Task: estimate the r2SCAN+rVV10 result for a surface Si atom (bonded to Si and Ge, and to O of the adsorbate; 0.6 Å below the adsorbate-free surface's top heavy atom) beside reacted O3 (split into 3 × O (on Si)) on Si0.5Ge0.5(100)-p(2×2) (clean, asymmetric-dimer model) (adsorption density 0.82 nm⁻²) (remark: one random arrangement of the alloy; other products may be lower).
Answer: bond distance R(Si–Si) 2.34 Å, Si–Ge bond length 2.40 Å and Si–O(ads) bond length 1.62 Å